First-principles data

crystal  case  functional  remark  change from spin-orbit coupling in the optical effective mass (undoped host with as many holes in rigid bands) [%]
AlSb:Zn (F-43m, [Zn] = 1.1×10²¹ cm⁻³, 6.25% of the Al sublattice)  periodic impurities in the neutral charge state, lattice vectors from r2SCAN+rVV10 before doping  r²SCAN  the same calculation in HSE06 missed its lab check  28